| formula | space group | system | method | remark | computed E_gap [eV] | measured |
|---|---|---|---|---|---|---|
| BaPtO3 | P63mc | - | evGW0@r2SCAN | - | 4.2 | - |
| TaW₂Mo | Immm | (010) facet, t_film = 4.5 Å | HSE06 | - | 0.0 | - |
| Ti3In | Pm-3m | (111) surface, 7.1 Å film | HSE06 | - | 0.0 | - |
| Zr2Ge | - | (100) film, about 8 Å thick, with Si for the outermost Ge | r²SCAN | - | 0.0 | - |
| SrMg₅P₄ | P3̄m1 | (112̄0) facet, t_film = 8.4 Å | HSE06 | - | 2.0 | - |
| Mo₂STe₃ | Pmn2₁ | - | evGW0@r2SCAN | - | 1.0 | - |
| CsYHgSe₃ | Cmcm | (110) facet, t_film = 12.2 Å | MS0 | - | 2.4 | bulk CsYHgSe3 (orthorhombic, Cmcm): band gap = 2.54 eV (single crystal, (001) face, measured on (001) crystal face) |
| Hf₃Zr₃P₂As₂ | Cm | - | HISS | - | 0.0 | - |
| MnCdAl₄O₈ | F4̄3m | - | DD-r2SCANH | - | 5.3 | - |
| Hf₂Sb | I4/mmm | (001) facet, t_film = 18.9 Å | HSE06 | - | 0.0 | - |
| Ni₂Si | Pmmn | (010) facet, t_film = 3.8 Å | r²SCAN | - | 0.0 | bulk Ni2Si (Pnma): band gap = 0 eV (metallic, no gap) |
| NaH | Fm3̄m | (001) facet, t_film = 7.2 Å | HSE06@PBE | - | 4.1 | - |
| TiSn₄S₅Se₅ | Cm | two-dimensional crystal, 1 layer thick | HSE03 | - | 0.8 | - |
| MgPb₄S₂Se₃ | R3m | (112̄0) facet, t_film = 8.3 Å | TASK | doubtful: the cells may differ in a second way, such as a distortion that only some of them made, so their differences needn't come from the stated change | 2.7 | - |
| CaMgAu₂ | P4/mmm | (110) facet, t_film = 4.8 Å | HSE06 | - | 0.0 | - |
| K₂MgGeSe₄ | - | (100) thin film, around 12 Å in thickness, indices relative to the ordered structure's axes, outermost Se exchanged for Te | HSE06 | - | 2.6 | - |
| Li2PtH6 | Fm-3m | - | r²SCAN | - | 3.3 | - |
| ZrNiSi2 | Cmcm | (001) surface, 13.4 Å film | HISS | - | 0.0 | - |
| MgPd5Ag4 | P4/mmm | - | PBEsol | - | 0.0 | - |
| Ru₂Ir₂CuAl₃ | R3̄m | (101̄0) facet, t_film = 3.6 Å | PBEsol | - | 0.0 | - |
| W₄MoS₇Se₃ | Cm | two-dimensional crystal, 1 layer thick | HSEsol+SOC | - | 1.9 | - |
| Y₆In₅Ga | Cmmm | - | HSE06 | - | 0.0 | - |
| Ti₁₀TaNb | C2/m | - | HSE06 | - | 0.0 | - |
| Co₂NiGa₃ | P4/mmm | (110) facet, t_film = 3.9 Å | PBEsol | - | 0.0 | - |